{"compound": "protonolysis reaction Si(CH3)3(NH2)(g) + NH3(g) → Si(CH3)2(NH2)2(g) + CH4(g)", "method": "transition-state theory with Eckart tunneling on ωB97M-V//ωB97X-D3(BJ)", "remark": "this method missed its lab check on rates", "decadic logarithm of the fraction of reactive collisions in the infinite-pressure limit at 100 °C": -31.9, "decadic logarithm of the fraction of reactive collisions in the infinite-pressure limit at 200 °C": -26.3, "decadic logarithm of the fraction of reactive collisions in the infinite-pressure limit at 300 °C": -22.5, "decadic logarithm of the fraction of reactive collisions in the infinite-pressure limit at 400 °C": -19.9}
{"compound": "near-interface O vacancy in a-SiO2/β-Ga2O3(-201)", "system": "4.2 Å into the amorphous SiO2 from interface 2, at a site bonded to 2 Si", "method": "HSE06 hybrid DFT", "remark": "one site in one model", "net magnetic moment (spin only) in charge state +1 [μB]": 1, "shortest Si···Si separation across the vacancy, charge state +1 [Å]": 4.61, "Hirshfeld spin moment of the Si atom carrying the most spin, charge state +1 [μB]": 0.71}
{"compound": "La2Hf2O7 with an amorphous structure", "system": "reaction La-O + HF → La-F + H-O of one molecule with one La-O bond, at one 2.55 Å bond picked as typical, with the attacked La bonded to 8 O, and the leaving O to 1 Hf and 3 La at angles of 90°, 102° and 103° to the bond, in the product", "method": "r2SCAN+rVV10", "remark": "a learned potential made the glass; other bonds change too; the molecule falls apart with no barrier; the attacked bond doesn't fully break", "interatomic distance from the attacked La center to the leaving-group O [Å]": 2.86, "La–F distance (attacked atom to the molecule's F) [Å]": 2.94, "F(molecule)–H(transferred) distance [Å]": 1.34, "distance between the leaving-group oxygen and the transferring hydrogen [Å]": 1.01}
{"compound": "amorphous 2:1:2 indium-gallium-zinc oxide", "system": "O atom (neighbours Ga at 1.89 Å (which has 4 O), In at 2.20 Å (5 O), In at 2.23 Å (6 O), In at 2.35 Å (5 O)), defect-free, quenched sample 5, 1 eV broadening, energy scale calibrated to ZnO's measured peak", "method": "r2SCAN with a full core hole", "remark": "such values missed their lab check; a learned potential made the glass", "oxygen K-edge XAS onset (0.25 Mb cross-section threshold) [eV]": 531.51, "intensity-weighted mean energy of the O K-edge absorption (528–548 eV) [eV]": 538.82, "X-ray absorption peak energy Ep (O K edge, 1st of 3 peaks) [eV]": 533.3, "energy of the 2nd of 3 peaks in the O K-edge XANES [eV]": 539.8, "O K-edge photoabsorption peak location (no. 3 of 3) [eV]": 544.6}
{"compound": "the transition state of the gas-phase ligand exchange NiCl2 + SiH2Cl2 → NiHCl + SiHCl3", "system": "triplet path, step 2 of 2", "method": "ωB97X-D3(BJ)", "imaginary frequency ν‡ (absolute value) [cm⁻¹]": 206, "Ni···Si separation in the additional bonding contact between the reactants [Å]": 2.74, "Mayer bond index of the additional Ni–Si bond joining the two reactants": 0.17, "Ni···Cl separation in the additional bonding contact between the reactants [Å]": 2.50, "Mayer bond index of the additional Ni–Cl bond joining the two reactants": 0.29, "overall charge on the first reactant's atoms by Hirshfeld (stockholder) partitioning [e]": -0.10}
{"compound": "gaseous CHFClI", "system": "name: chlorofluoroiodomethane", "method": "binary-encounter-Bethe (BEB) theory on G0W0 levels//ωB97X-D3(BJ)", "remark": "not checked against measurements", "ionization rate constant Kiz for Maxwellian electrons at Te = 2 eV [m³/s]": 3.5e-16, "ionization rate constant Kiz for Maxwellian electrons at Te = 3 eV [m³/s]": 2.8e-15, "ionization rate constant Kiz for Maxwellian electrons at Te = 5 eV [m³/s]": 1.7e-14, "ionization rate constant Kiz for Maxwellian electrons at Te = 10 eV [m³/s]": 8.6e-14}
{"compound": "Ru substituting for Si at the coincidence interface of C54 TiSi2(001) with Ru(0001)", "system": "one solute atom per 0.79 nm², matched at 1:3 surface cells, rotated by 29.9°, Ru strained by 2% and 1.4%, with a the shortest axis and c the longest", "method": "RPBE", "remark": "not checked against measurements; an idealized interface, with no sites tried inside the Ru", "segregation energy at the most stable site, relative to a substitutional site in bulk TiSi2 (negative = favorable segregation) [eV]": -0.83}
{"compound": "(111)-oriented silicon with its outermost atoms capped 1:1 by OH", "system": "Cl atom (no bond to the surface; accepting 3 H bonds from O) of reacted ZrCl4 (split into Cl3Zr (on O) and Cl (with no bond to the surface)), coverage 0.87 per nm²", "method": "r2SCAN ΔSCF on r2SCAN+rVV10 geometries", "remark": "not checked against measurements; an idealized termination; other products may be lower", "Cl 2p3/2 core-electron binding energy shift (ΔCEBE) relative to Cl bound to Zr in an isolated ZrCl4 molecule [eV]": -3.91, "initial-state term of ΔEB(Cl 2p3/2) relative to Cl attached to Zr in ZrCl4 gas [eV]": -2.57, "screening contribution to the Cl 2p3/2 binding energy shift with respect to Cl bound to Zr in gaseous ZrCl4 [eV]": -1.34}
{"compound": "aqueous cleavage of the Si-C bond of Si(OH)F2-CH2SiH3 (a cluster model of SiC or SiCO) by water (helped by ethylenediamine)", "system": "3 further explicit waters, etchant at 1 mol/L, associative path", "method": "r2SCAN-D4/SMD//B3LYP-D4", "remark": "this method missed its lab check", "activation free energy at 25 °C (largest rise from the reactants or any earlier minimum) [kJ/mol]": 121.5, "base-10 logarithm of the per-bond Eyring rate in s⁻¹ at 25 °C and an etchant concentration of 1 mol L⁻¹": -8.5}
{"compound": "In–N bond cleavage in InCl2(H2O)-NHIn(OH)2(H2O) (a cluster model of InN) by H3PO4 in aqueous solution", "system": "3 further explicit waters, etchant at 1 mol/L, a path on which the metal first binds the new group", "method": "ωB97M-V/SMD//B3LYP-D4", "remark": "this method missed its lab check; the metal has fewer neighbors than in many solids, so may react far more easily than its film; the metal may hold too few waters; ωB97M-V's barriers on metals are below measured ones; forms with a further bridge, which can be much lower, were left out", "activation free energy at 25 °C (largest rise from the reactants or any earlier minimum) [kJ/mol]": 71.9, "base-10 logarithm of the per-bond Eyring rate in s⁻¹ at 25 °C and an etchant concentration of 1 mol L⁻¹": 0.2}
{"compound": "substitutional Zn on an Hf site near the amorphous HfO2/amorphous InGaZn4O7 interface", "system": "1.0 Å into the amorphous HfO2 from interface 2, at a site bonded to 7 O", "method": "HISS", "remark": "one site in one model; a metastable level in HSE06; includes a wider rearrangement of the stack; involves a charge at which the stack's own anions bond to each other; not converged with the cell's size; the same calculation in HSE06 missed its lab check", "trap energy ET − EV for the +2/+1 transition, with respect to the a-InGaZn4O7 valence band [eV]": 2.27}
{"compound": "N(CH3)2 elimination from surface Mo(N(CH3)2)2 leaving Mo(N(CH3)2)* and adsorbed N(CH3)2 on Si-terminated Mo5Si3(110)", "method": "rev-vdW-DF2", "length of the breaking Mo-N bond in the transition state [Å]": 3.44, "imaginary frequency of the transition state (magnitude, rigid slab) [cm⁻¹]": 62, "net adsorbate charge at the transition state from Bader analysis [e]": -0.50, "change in forward activation energy on including zero-point energy [eV]": -0.02}
{"compound": "bare monoclinic-phase HfO2 (001) substrate", "system": "surface Hf atom (bonded to 5 O, and to N of the adsorbate; 0.8 Å below the adsorbate-free surface's top heavy atom) beside reacted SiH(NMe2)3 (split into C4H13N2Si (on Hf and O) and C2H6N (on Hf)), coverage 0.95 per nm²", "method": "PBEsol ΔSCF on r2SCAN+rVV10 geometries", "remark": "its lab check passed, but had no case like this; the surface is metastable, as it has a lower form; its calibration, in a metal, may not carry over; other products may be lower; less sure for a transition metal in a compound", "Hf 4f7/2 binding energy (referenced to the vacuum level of the adsorbate-free surface, calibrated to one measured line) [eV]": 21.58}
{"compound": "a-InGaO (In:Ga = 2:1)", "system": "Ga atom (with a share of the trapped electrons; neighbours O at 1.90, 1.96, 2.02 and 2.07 Å; nearest metal In at 2.71 Å; 4.5 Å from the defect) at interstitial H (charge -1; as a hydroxyl; nearest metals Ga at 2.3 Å, Ga at 2.4 Å, In at 2.6 Å, In at 2.8 Å and Ga at 3.0 Å)", "method": "HSE06 on r2SCAN geometries", "remark": "such values missed their lab check; a learned potential made the glass; it may ionize in a larger cell; metals trap two of the electrons, and in HSE06 such forms are almost never as stable as charge +1; includes a lasting rearrangement of the glass", "NQCC C_Q for Ga-71 [MHz]": 6.0, "electric field gradient asymmetry parameter": 0.16}
{"compound": "single Mo adatom on Al(111) with Ta in a quarter of its top layer", "method": "DFT (PBEsol)", "remark": "not checked against measurements; the added element's arrangement is assumed", "minimum activation energy for surface diffusion by hopping [eV]": 1.101, "adatom–surface atom exchange barrier, Eex [eV]": 1.193}
{"compound": "hydroxyl-covered wurtzite-type ZnO(0001) bearing 5.6 bridge-bonded OH groups per square nanometer", "system": "B atom (in B2H6; bonded to 3 H, and to O of the surface) of reacted B2H6 (rearranged), coverage 0.92 per nm²", "method": "PBEsol ΔSCF on r2SCAN+rVV10 geometries", "remark": "not checked against measurements; the slab has an unscreened polarization field; other products may be lower", "B 1s core-electron binding energy shift (ΔCEBE) relative to B bound to 4 H and B in an isolated B2H6 molecule [eV]": -3.32}
{"compound": "one additional Ar atom incorporated in an amorphous Ti35Si22N43 matrix", "system": "in one cell, at the most stable site, with nearby atoms Ti 2.62, N 2.65, Si 2.72, N 2.75, N 2.77, Ti 2.99, Ti 3.00, N 3.01, Ti 3.10, Ti 3.26 Å away, without zero-point energy", "method": "r2SCAN meta-GGA", "remark": "not checked against measurements; a most stable site has a host atom moved to another place, and a lower one may have been missed; a learned potential made the glass", "lowest solution energy per atom vs. Ar gas [eV]": 2.93}
{"compound": "bare diamond(100), with symmetric dimers (2×1)", "system": "O atom (in C2H5O; bonded to C, and to C of the surface) of reacted EtOH (split into C2H5O (on C) and H (on C)), coverage 0.99 per nm²", "method": "HSE06 ΔSCF on r2SCAN+rVV10 geometries", "remark": "not checked against measurements; other products may be lower", "ΔEB(O 1s) relative to O bonded to H and C in gas-phase EtOH [eV]": -0.91}
{"compound": "Ge(100) (2×1) surface with two H per dimer, one on each dimer atom", "system": "reaction Ge-H* + ZrCl4 → Ge-Cl* + ZrHCl3 (ligand's swap with surface hydrogen), 1.28 nm² cell", "method": "r2SCAN+rVV10", "Ge-Cl internuclear distance across the new bond in the optimized product structure [Å]": 2.19}
{"compound": "atomic H adsorbed on Al-terminated γ-TiAl(110) precovered with 10.2 CH3 per nm²", "system": "1.37 nm² cell", "method": "r2SCAN+rVV10//rev-vdW-DF2", "remark": "the same calculation in rev-vdW-DF2 missed its lab check on clean surfaces; the surface itself rearranges; the layer rearranges into a lower form than its reference; may include a further rebuilding of the surface; the slab's lower magnetic state isn't used", "E_form (ref. H2(g)) [eV]": -0.88, "shift in adsorption energy vs. the clean surface (positive if weaker) [eV]": -0.25}
{"compound": "elementary step Al(C2H5)3* → Al(C2H5)2* + C2H5* on the Al/Ir termination of IrAl(110) in the presence of 15.6 preadsorbed Ir atoms/nm²", "system": "1.02 nm² cell", "method": "RPBE//rev-vdW-DF2", "remark": "a bond is so stretched that an adsorbate may be little more than its pieces; an adsorbed state may be short-lived; it may split as it lands; no saddle, as the path falls straight to the products", "barrier along the proposed path, relative to the adsorbed reactant [eV]": 0.04}
{"compound": "aluminium nitride", "system": "substitutional gallium impurity at the aluminum site complexed with a substitutional lithium impurity at the aluminum site, charge -1, spin 1/2, about Cs symmetry, nucleus: N with 3 Al at 1.88 to 1.89 Å and 1 Ga at 1.97 Å, 2.97 Å from the atom with the most spin", "method": "DD-PBE0 on HSE06 geometries", "¹⁴N Fermi contact hyperfine constant [MHz]": 3.38, "¹⁴N anisotropic hyperfine constant b (A∥ = a + 2b) [MHz]": 2.49, "CQ(¹⁴N) [MHz]": 1.11, "∫(ρ↑ − ρ↓) dV over the atom's Voronoi cell [electrons]": 0.043}
{"compound": "4H-carborundum", "system": "substitutional hydrogen impurity at the carbon site, 4H polytype, quasi-cubic (k) C site, charge -1, H relaxed off the site", "method": "r2SCAN meta-GGA", "remark": "rough, as a distortion around the defect is nearly unstable", "stretching constant k(H–Si) for the nearest Si among atoms neighboring H or its starting site [eV/Å²]": 9.0, "spring constant for stretching between hydrogen and the 2nd closest silicon atom adjacent to it or to its initial position [eV/Å²]": 2.5, "H–Si bond-stretching force constant (3rd closest Si atom among the neighbours of H and of its original site) [eV/Å²]": 1.1, "stretching constant k(H–C) for the nearest C among atoms neighboring H or its starting site [eV/Å²]": 2.2, "radial force constant for the 4th shortest H–Si contact (counting Si atoms neighbouring H or its unrelaxed site) [eV/Å²]": 0.8}
{"compound": "single CuInP2S6-type layer of AgBiP2Se6", "system": "relaxed from a polar start, dipole pointing up", "method": "DFT-LDA", "remark": "not checked against measurements", "lattice constant [Å]": 6.522, "separation of the two outermost atomic planes [Å]": 3.48, "perpendicular 2D polarization P⊥ (positive from bottom to top) [pC/m]": 1.77, "electrostatic potential jump across the slab, top minus bottom vacuum [V]": 0.200}